Simulation summary

HSE06 predicts that the point defect Te_{Sb} in rhombohedral SbI3 in No. 148 has a transition level above valence band (+1/0) of 1.22 eV, a transition level below conduction band (+1/0) of 1.39 eV, a transition level above valence band (0/-1) of 1.23 eV and a transition level below conduction band (0/-1) of 1.39 eV.
HSE06 predicts that the point defect P_{Si} in BaSiO3 in No. 19 has a transition level above valence band (+1/-1) of 5.02 eV and a transition level below conduction band (+1/-1) of 1.37 eV.